formula; space group; method; remark; result
Na2SeS; P-6m2, No. 187; r2SCAN shifted to the HSE06 gap; -; "RI at 589 nm (polarization ⊥ c) 1.97; nc(589 nm) 2.67"
Sr4ZnIn intermetallic; P4/mmm, No. 123; r²SCAN; -; "average net Bader charge per Sr atom 1.01 e; average net Bader charge per Zn atom -2.11 e; average net Bader charge per In atom -1.95 e"
CaReO4; Pbcn; r2SCAN shifted to the HSE06 gap; -; "computed absorption edge offset above Eg 0.07 eV; direct absorption onset at α = 10 μm⁻¹ 1.66 eV; coefficient of direct absorption for 589 nm light 41 per μm; η_max of an ideal 0.5 μm thick solar cell (direct transitions only) 25.0 %"
Zr2Pt2Al; P4/mbm; r²SCAN; -; "absolute value of eQV_zz/h at the aluminum nucleus 5.69 MHz; highest pure quadrupole resonance frequency of aluminum 1.71 MHz"
hafnium titanium silicide HfTiSi; P-62m, No. 189; r²SCAN; metallic, and in good metals electrons carry most of the heat; "electronic contribution to the thermal conductivity at room temperature (Wiedemann–Franz law) 27 W m-1 K-1; Pugh's ductility index (B/G) 1.56; longitudinal sound velocity 5.84 km s⁻¹; vt 3.43 km s⁻¹; average sound velocity 3.80 km s⁻¹; Debye temperature TD 440 K; amorphous limit of the lattice thermal conductivity 1.1 W m-1 K-1"
nickel platinum fluoride NiPt2F8; C2/m, No. 12; r2SCAN+U; -; "computed smallest valence-to-conduction band separation at the same k-point 1.25 eV; bandgap calculated with spin–orbit coupling (SOC) 1.06 eV"
Ta2Ru2SbAs; Pm, No. 6; r²SCAN; -; "n(Sb 5p) per atom summed over filled states 3.5; Sb 5p-band center vs. VBM (occupied states) -3.86 eV; n(As 4s) per atom summed over filled states 1.5; As 4s-band center vs. VBM (occupied states) -11.71 eV; n(As 4p) per atom summed over filled states 3.6; As 4p-band center vs. VBM (occupied states) -3.96 eV"
C22H15ClN2; P-1, No. 2; r2SCAN+rVV10; -; "EFG Vzz (Cl) 34.4 ×10²¹ V/m²; Cl quadrupolar asymmetry parameter ηQ 0.14; absolute value of eQV_zz/h at the chlorine nucleus 67.9 MHz; highest pure quadrupole resonance frequency of chlorine 34.1 MHz"
MgNiAl4 intermetallic; Cmcm, No. 63; r²SCAN; -; ΔHf -0.25 eV atom⁻¹
Ca2Pd2Sn; C2/c; r²SCAN; -; "first-neighbor distance r(Pd–Sn) 2.70 Å; first-neighbor distance r(Ca–Pd) 3.04 Å"
zirconium sulfide Zr2S3; R-3, No. 148; r²SCAN; -; "optical absorption per unit volume of a small spherical particle in water between 400 and 700 nm 18 μm²/μm³; optical absorption per unit volume of a small spherical particle in water between 700 and 1350 nm 11 μm²/μm³"
cesium cerium cobalt chloride CsCeCo2Cl8; R-3, No. 148; r2SCAN+U+rVV10 shifted to the HSE06 gap; -; "direct absorption onset at α = 1 μm⁻¹ 5.89 eV; computed absorption edge offset above Eg 1.69 eV; direct absorption onset at α = 10 μm⁻¹ 6.46 eV; coefficient of direct absorption for 589 nm light 0.00 per μm; η_max of an ideal 0.5 μm thick solar cell (direct transitions only) 0.0 %"
UTe2Br2; C2/m, No. 12; r2SCAN+rVV10 shifted to the HSE06 gap; -; "computed absorption edge offset above Eg 0.16 eV; direct absorption onset at α = 10 μm⁻¹ 1.32 eV; coefficient of direct absorption for 589 nm light 17 per μm; η_max of an ideal 0.5 μm thick solar cell (direct transitions only) 25.2 %"
barium bismuth fluoride Ba3Bi2F; Cmcm, No. 63; r2SCAN+rVV10; -; "color coordinate L* 64; redness (a*) -4; b* 0.00; C* (CIELAB color) 4"
Sc4Rh3Al intermetallic; P4/mmm, No. 123; r²SCAN; -; "reflectivity at 450 nm 36 %; reflectivity at 550 nm 34 %; reflectivity at 633 nm 48 %; reflectivity at 650 nm 50 %"
cobalt silicide Co3Si; P6_3/mmc, No. 194; r²SCAN; -; "logarithmic volume derivative of the magnetic moment 1.24; modulus of hydrostatic compression 219 GPa"
C12H10BrNO; P-1, No. 2; r2SCAN+rVV10; -; "band gap pressure coefficient -103 meV/GPa; computed V(dE_g/dV) 1.13 eV; computed derivative of the smallest direct gap with respect to ln V 1.13 eV; modulus of hydrostatic compression 10.9 GPa"
Hf4PdGa3 intermetallic; Pmm2, No. 25; r²SCAN; -; "ωp 3.27 eV; root-mean-square Fermi velocity 3.65 ×10⁵ m/s; product of electrical resistivity ρ and carrier mean free path λ 18.0 ×10⁻¹⁶ Ω m²; smallest principal plasma frequency 2.05 eV; plasma frequency along the direction where it is highest 4.05 eV; product of bulk resistivity and mean free path (ρ0λ) along the optimal axis 12.1 ×10⁻¹⁶ Ω m²"
SrCaPd2Ga2 intermetallic; P-3m1, No. 164; r²SCAN; metallic, and in good metals electrons carry most of the heat; "Pugh's ductility index (B/G) 3.68; longitudinal sound velocity 3.54 km s⁻¹; vt 1.58 km s⁻¹; average sound velocity 1.79 km s⁻¹; Debye temperature TD 187 K; amorphous limit of the lattice thermal conductivity 0.46 W m-1 K-1"
scandium iron ruthenium phosphide ScFeRuP2; I-4m2, No. 119; r²SCAN; -; "reflectivity at 450 nm 45 %; reflectivity at 550 nm 42 %; reflectivity at 633 nm 42 %; reflectivity at 650 nm 45 %"
Na2SrThO4; P2/m; r²SCAN; -; computed band-gap energy 4.01 eV
cesium uranium osmium oxide CsUOsO6; Imma, No. 74; r²SCAN; -; "E_above_hull 0.0 meV atom⁻¹; E_coh per atom 5.80 eV atom⁻¹; crystallographic density Dx 7.19 g/cm^3; formation enthalpy with spin-orbit coupling -2.352 eV atom⁻¹"
cesium lithium magnesium bromide Cs3LiMg2Br8; P-3m1, No. 164; r2SCAN+rVV10; -; mean atomic volume 35.2 Å³/atom
Ca12Bi4N3S; Im-3m, No. 229; r2SCAN+rVV10; metallic, and in good metals electrons carry most of the heat; "Pugh's ductility index (B/G) 1.29; longitudinal sound velocity 4.84 km s⁻¹; vt 2.99 km s⁻¹; average sound velocity 3.29 km s⁻¹; Debye temperature TD 337 K; amorphous limit of the lattice thermal conductivity 0.71 W m-1 K-1"